Computed values

Calculations on the reaction O-H* + Si2H6 → O-SiH2(SiH3)* + H2 on methylated amorphous SiO2 (a model of SiOCH), with 2.8 Si-CH3 and 1.4 OH per nm² (1.45 nm² cell, gas at 10 Pa) with transition-state theory on HSE06-D3(BJ)//r2SCAN+rVV10 (remark: r2SCAN+rVV10 missed its lab check on sticking probabilities; one patch of a glass that a learned potential made; the slab may have a lower form) yield a log10 of the net rate per site in s⁻¹, ignoring competing reactions (150 °C) of -12.3, a log10 of the net rate per site in s⁻¹, ignoring competing reactions (250 °C) of -9.9, a log10 of the net rate per site in s⁻¹, ignoring competing reactions (350 °C) of -8.2 and a log10 of the net rate per site in s⁻¹, ignoring competing reactions (450 °C) of -7.0.